Task: estimate the RPBE//rev-vdW-DF2 result for Si3H8/IrSi(011) (b < a < c setting, Si-terminated) with 7.6 Si/nm² preadsorbed (simulation cell of 1.57 nm² in the surface plane) (remark: the same calculation in rev-vdW-DF2 missed its lab check on clean surfaces; an adsorbed state may be short-lived; it may split as it lands; it binds differently on the clean surface).
Answer: adsorption energy difference from the bare surface (positive if weaker) -0.06 eV

Q: What does transition-state theory on rev-vdW-DF2//r2SCAN+rVV10 give for the reaction O-SnMe3* + NH3 → O-SnMe2(NH2)* + CH4 (co-reactant's ligand exchange; following O-H* + SnMe4 → O-SnMe3* + CH4; the grafted Sn is bonded to one O of the surface) on α-cristobalite SiO2(101) with 4.9 single silanols per nm² (1.63 nm² cell) (remark: r2SCAN+rVV10 missed its lab check on barriers; a higher saddle may lie on the way)?
A: The base-10 logarithm of the forward reaction rate (s⁻¹ per vacant site) for the gaseous reactant at 1 Torr and 100 °C is -10.6, the base-10 logarithm of the forward reaction rate (s⁻¹ per vacant site) for the gaseous reactant at 1 Torr and 200 °C is -8.0, the base-10 logarithm of the forward reaction rate (s⁻¹ per vacant site) for the gaseous reactant at 1 Torr and 300 °C is -6.3, the base-10 logarithm of the forward reaction rate (s⁻¹ per vacant site) for the gaseous reactant at 1 Torr and 400 °C is -5.1, the common logarithm of the rate coefficient in s⁻¹ for reaction from the adsorbed state at T = 100 °C is -8.6 and the common logarithm of the rate coefficient in s⁻¹ for reaction from the adsorbed state at T = 200 °C is -4.4.